Computed values

Compound; Space group; Case; Method; Result
monoclinic zirconia; #14; Ge_Zr-N_O complex, charge state +1, 3-fold coordinated O site, C1 symmetry; RPBE at r2SCAN's lattice; N-O bond distance at the defect site 1.494 Å
HZO (HfZrO4); #7; Mg_Hf-N_O complex, polar orthorhombic phase, alternating Hf and Zr (001) planes, -1 charge state, 3-fold coordinated O site, C1 symmetry; PBEsol at r2SCAN's lattice; N-O bond distance at the defect site 1.491 Å
bixbyite In2O3; Ia-3; Mg on In's site next to N on O's site, charge +1, C1 symmetry; HSE06 at r2SCAN's lattice; "N-O bond distance at the defect site 1.358 Å; interatomic distance d_Mg–O from the defect Mg, averaged over 2 adjacent O atoms 2.022 Å"
zinc oxide (ZnO); -; N_O-Na_Zn complex, q = +2, point group C1; r2SCAN meta-GGA; "N-O bond distance at the defect site 1.256 Å; total magnetic moment (spin contribution) 2 Bohr magnetons"